Calculated properties

With PBEsol on HSE06 geometries, we obtain for Cl on O's site next to F on O's site in monoclinic ZrO2 [P21/c] (charge -1, spin 1/2, on the O site with 3 Zr at a mean 2.09 Å and the O site with 3 Zr at a mean 2.09 Å, about C1 symmetry) (remark: this charge is never the stable one) a net spin on all the Cl atoms of 0.01 electrons, a net spin on all the F atoms of 0.00 electrons, a net spin on all the O atoms of 0.30 electrons and a net spin on all the Zr atoms of 0.68 electrons.